Simulation summary

| Compound | Symmetry | Method | Stiffness matrix element C33 [GPa] | Stiffness matrix element C44 [GPa] |
|---|---|---|---|---|
| Na2Te | P63/mmc | PBE | 23.44 | 10.36 |